Simulation summary

r2SCAN predicts that RbMnFeSe3 [C222_1] has a crystal density of 4.25 g/cm^3, an E_compound − E_competing phases of 20 meV per atom and an E_coh of 3.63 eV/atom.
r2SCAN predicts that Ca2Mn3Nb2O12 [R3] has a calculated band gap E_g of 1.52 eV.
r2SCAN gives MgBeSiO4 [I-4] a crystal density of 2.92 g/cm^3, an E_compound − E_competing phases of 54 meV per atom and an E_coh of 6.07 eV/atom.
r2SCAN gives RhPd2Be2 [I4/mmm] a magnetic moment per atom of 0.00 μB/atom.
PBEsol, quasi-harmonic to first order gives Cu2Mg2Se2S [R3m] a direction-averaged linear CTE at 300 K from PBEsol of 19.4 ×10⁻⁶ K⁻¹, a GGA-PBEsol mean Grüneisen coefficient at 300 K of 1.97 and an α_V B_T (300 K, PBEsol) of 4.42 MPa/K.
r2SCAN gives CoNi3B2 [Fmm2] a rigidity modulus of 114.7 GPa and a Young's modulus E of 302 GPa.
G0W0 with the Bethe-Salpeter equation (from r²SCAN) predicts that lithium metaborate [Pna2_1] has a lowest direct exciton energy (G0W0+BSE) of 10.59 eV and a calculated E_b of the optical-gap exciton of 1.40 eV.
r2SCAN gives ScPd2Al [P6_3/mmc] a crystal density of 6.96 g/cm^3, an E_compound − E_competing phases of 41 meV per atom, an E_coh of 4.88 eV/atom and a N(E_F) of 0.68 per eV per atom.
r²SCAN+U gives La2MnRhO6 [P21/c] a crystal density of 7.15 g/cm^3.
HSE06 gives RbNaGeF6 [F-43m] a calculated band gap E_g of 8.62 eV.
r2SCAN predicts that Cs2SrCeCl6 [R-3m] has a magnetic moment per atom of 0.19 μB/atom.
PBE gives silver(I) oxide [Fd-3m] a formation energy from the elements of 0.10 eV/atom. Measurements on Ag2O (Pn-3m) find a formation enthalpy of -30.56 kJ/mol (298 K).
r2SCAN gives Ni4ZnGa [Amm2] a crystal density of 9.09 g/cm^3, an E_compound − E_competing phases of 43 meV per atom, an E_coh of 4.05 eV/atom and a N(E_F) of 0.65 per eV per atom.
r²SCAN+rVV10 gives (Se7S)(SCl2)(SeCl2) [P1] a crystal density of 3.57 g/cm^3 and an E_coh of 2.46 eV/atom.
r2SCAN predicts that Nb2Ru3Ge2 [R3m] has a magnetic moment per atom of 0.00 μB/atom.
r²SCAN+rVV10 gives Li2BaCdS3 [P6_3mc] a crystal density of 3.66 g/cm^3 and an E_coh of 3.79 eV/atom.
HSE06 gives ordered Rb0.5Li0.5F [C2/c] a calculated band gap E_g of 8.56 eV.
r2SCAN gives CsUOCl4 [P4/m] an atomic volume of 32.5 A^3/atom.
r2SCAN gives Sc4In3Pb [Im-3m] an atomic volume of 23.0 A^3/atom.
r2SCAN predicts that MnPdCuGe [I-4m2] has a largest atomic magnetic moment of 3.98 μB, a saturation magnetisation μ_0M_s of 0.86 T, an absolute spin polarisation at the Fermi level of 12 % and an energy advantage of parallel spin alignment over the best alternative arrangement of 7.1 meV per magnetic atom.
PBE gives MnCoRhGe [F-43m] a formation energy from the elements of -0.29 eV/atom.
r2SCAN predicts that SrPt2ZnGa [I4mm] has an atomic volume of 19.8 A^3/atom.
r2SCAN predicts that LiGeBO4 [I-4] has an O Bader charge of -1.46 e.
r2SCAN gives AgTi2S4 [C2/c] a calculated band gap E_g of 0.00 eV.